Calculated properties

Ga<sub>2</sub>Al<sub>2</sub>N<sub>3</sub>P (R3m), (11-20) surface plane, t<sub>film</sub> = 6.5 Å by GGA-PBEsol => CBM depth below vacuum 3.91 eV
In8P5As2Sb (Amm2), neutral P vacancy (site 1 of 2), 32-atom cell by HSE06 => calculated energy gap between occupied and unoccupied states 0.000 eV